compound	symmetry	case	theory	total spin-up minus spin-down population of the Pt atoms [electrons]	total spin-up minus spin-down population of the Si atoms [electrons]	total spin-up minus spin-down population of the Sn atoms [electrons]
diamond cubic Si	Fd-3m	platinum on a lattice site complexed with tin on a lattice site (PtSi–SnSi), charge state +1, total spin 1/2, point group approx. Cs	PBEsol on HSE06 geometries	0.15	0.84	0.01